Calculated properties

At the HSE06 level, BaCa5O6 in C2/m, No. 12 ((001) in-plane biaxial strain of +3%, no out-of-plane cell relaxation) shows a calculated Eg^dir of 4.927 eV and a mean in-plane stress σ∥ (positive = tensile) of 6.542 GPa.